Computed values

## CaAcTl2 in Fm-3m, #225
r²SCAN results
E_form: -0.52 eV per atom

## Na3GdI3Br3 in R3, #146
an estimate of Ce³⁺'s light (r2SCAN+U ΔSCF and a learned potential's force constants) results
estimated Stokes shift of the Ce³⁺ emission: 0.09 eV
estimated bandwidth of each component of the Ce³⁺ emission doublet at room temperature: 113 meV

## TaAu(101) in P4/mmm, #123
r²SCAN results
surface formation energy: 1.88 J/m2

## Ta3Fe8Al in P3m1, (01-11) surface
r²SCAN results
surface formation energy: 2.74 J/m2

## 2H-tungsten(IV) sulfide, Ti-on-W substitution (TiW)
the study of a defect (r2SCAN+rVV10, against HSE06's band edges) results
defect formation energy for a midgap Fermi level, minimized over the allowed atomic chemical potentials: 0.52 eV

## BaBe(AsO4)F in Cc, #9
r2SCAN+rVV10 results
net magnetic moment μ: 0.00 μ_B/atom

## Ta5Co in C2/m, (201) surface
r²SCAN results
surface formation energy: 2.76 J/m2

## C49 TiSi2 in Cmcm, interstitial Cl
r²SCAN results
excess volume of the cell with one added Cl atom over the pristine cell: 31.9 Å^3
M_tot(host cell + one Cl atom) − M_tot(host cell): 0.00 μ_B

## Zn2Ge3O8(110) in P4332, #212
r²SCAN results
surface formation energy: 1.24 J/m2

## K2CdTe2 in Ibam, #72, neutral Cd vacancy (VCd)
r2SCAN+rVV10 results
total magnetic moment change ΔM upon vacancy formation: 0.00 μ_B

## Mg2InTaO6 in R3
r²SCAN results
mean atomic volume: 11.2 A^3/atom

## Y15TiSe16S16 in C2
r²SCAN results
volumetric mass density: 4.63 g/cm³
energy relative to competing phases: 11 meV atom⁻¹
cohesive energy Ec: 5.12 eV per atom
DOS(EF): 0.03 per eV per atom

## YPt2Zn3 in P6/mmm, (11-21) surface
r²SCAN results
surface formation energy: 1.42 J/m2

## CsTi4S8 in R-3m, #166
r²SCAN results
mean atomic volume: 27.3 A^3/atom

## Ba2MoN3 in Cmce
r²SCAN results
mean atomic volume: 19.7 A^3/atom

## MnCo5 in Cmmm
r²SCAN results
shear modulus: 59 GPa
E: 159 GPa

## U2Al3Si in R-3m, #166
r²SCAN results
net magnetic moment μ: 0.00 μ_B/atom

## GdHfRh2(111) in Fm-3m, #225
r²SCAN results
surface formation energy: 1.47 J/m2

## Ni2B in I4/mcm
r2SCAN+rVV10 results
net magnetic moment μ: 0.00 μ_B/atom

## CuIn2AsTe2 in I-4m2
HSE06+D3 results
computed band gap: 0.78 eV

## Co3Al2Si in P4/mmm, #123
r²SCAN results
bulk modulus K: 206 GPa

## Cu5Ge2Se7(102) in C2, #5
r²SCAN results
surface formation energy: 0.44 J/m2

## Ba3Pt2Zn in Pnma, #62
r²SCAN results
net magnetic moment μ: 0.00 μ_B/atom

## PbB4O7 in Pmn21, (110) surface
r²SCAN results
surface formation energy: 0.83 J/m2

## Ba2BiSbO6 in R-3
the study of doping limits (r2SCAN, against HSE06's band edges) results
n-type Fermi-level limit below EC: 0.90 eV
p-type pinning energy relative to the VBM: 0.17 eV

## Ti2TaC2 in C2/c, #15
r²SCAN results
shear modulus: 136 GPa
E: 333 GPa

## ZnInAsSe in R3m
r2SCAN+rVV10 results
net magnetic moment μ: 0.00 μ_B/atom

## MgAs4 in P41212
G₀W₀@r2SCAN results
computed G₀W₀ quasiparticle band gap: 1.58 eV

## NpAl3 in Pm-3m, #221
r²SCAN results
current spin polarisation (positive for majority spin): 0.00 %
ωp,min over all directions: 3.63 eV
plasma frequency maximized over polarization directions: 3.63 eV
electron mean free path–resistivity product λρ_0: 17.7 10⁻¹⁶ Ω m²
minimum ρλ over the transport axes: 17.7 10⁻¹⁶ Ω m²
ρλ along the worst axis: 17.7 10⁻¹⁶ Ω m²

## barium manganese niobate in P-3m1, #164, neutral O vacancy (VO)
r2SCAN+U results
total magnetic moment change ΔM upon vacancy formation: 0.54 μ_B

## GaTi6N3 in P21/m, (30-1) surface
r²SCAN results
surface formation energy: 1.83 J/m2

## L12 Fe3Ni(221)
r²SCAN results
surface formation energy: 2.39 J/m2